Simulation summary

Formula  Theory  Remark  log10 k_f(200 °C) in s⁻¹  log10 k_f(300 °C) in s⁻¹  log10 k_f(400 °C) in s⁻¹  log10 of the backward rate constant in site⁻¹ s⁻¹ at 300 °C and unit coverages  log10 γ at 300 °C, γ = reaction probability per gas-surface collision
decomposition of surface-bound CO into carbon and O adatoms on W(110)  harmonic transition-state theory on r²SCAN+rVV10//rev-vdW-DF2  the same calculation in rev-vdW-DF2 missed its lab check on barriers  5.4  6.7  7.5  -10.8  0.0